Computed values

At the rVV10 level, monoclinic Zr<sub>3</sub>PTe<sub>14</sub> (Cm) (intermediate defect pair) (remark: doubtful: the cells may differ in a second way, such as a distortion that only some of them made, so their differences needn't come from the stated change) shows a binding energy E<sub>b</sub> of the defect pair (negative for attraction) of -0.078 eV.

According to DFT (PBEsol), triclinic Sr<sub>3</sub>Sn<sub>12</sub>P<sub>2</sub>Se<sub>13</sub> (P1) (near pair) (remark: doubtful: the reference from which the result counts may be unsound) has a binding energy E<sub>b</sub> of the defect pair (negative for attraction) of -0.170 eV.

According to MACE-MPA-0+D3(BJ) (machine-learned potential), trigonal In<sub>9</sub>Ga<sub>3</sub>SbSe<sub>11</sub> (P3) (dopants on mutually distant sites) has a binding energy E<sub>b</sub> of the defect pair (negative for attraction) of -0.057 eV.

At the DFT (PBEsol) level, Ta7GeCo4 (Cm) (middle pair) shows a binding energy E<sub>b</sub> of the defect pair (negative for attraction) of -0.218 eV.

At the r2SCAN+rVV10 level, Sr3Hf3HO8 (I4) (far pair) (remark: doubtful: the cell's symmetry or starting geometry may have kept it from a lower structure) shows a binding energy E<sub>b</sub> of the defect pair (negative for attraction) of -0.286 eV.

At the GAM level, orthorhombic Y<sub>7</sub>ScSi<sub>8</sub> (Pmm2) (intermediate defect pair) (remark: doubtful: it includes the strain energy of another functional's geometry) shows a binding energy E<sub>b</sub> of the defect pair (negative for attraction) of -0.044 eV.

At the r2SCAN+SOC level, triclinic In<sub>7</sub>PbO<sub>12</sub> (P1) (near pair) (remark: doubtful: it includes the strain energy of another functional's geometry) shows a binding energy E<sub>b</sub> of the defect pair (negative for attraction) of -0.480 eV.

At the r2SCAN+rVV10 level, triclinic Re<sub>3</sub>Cl<sub>8</sub>F (P1) (near pair) (remark: doubtful: the reference from which the result counts may be unsound) shows a binding energy E<sub>b</sub> of the defect pair (negative for attraction) of -0.408 eV.